formula  space group  case  theory  remark  maximum zone-center phonon frequency (no LO-TO splitting) [cm⁻¹]
Zr3Ti3Te4  Amm2  +2% uniaxial strain along [100], other dimensions held  r2SCAN+D3(BJ)  without LO-TO splitting  248
InB<sub>5</sub>P<sub>3</sub>Sb<sub>3</sub>  P3m1, No. 156  -  r²SCAN  without LO-TO splitting  783